Calculated properties

[PBEsol] LaTeSe2O [P4/nmm]: lowest zone-center optical phonon frequency (negative if imaginary) = 38.11 cm-1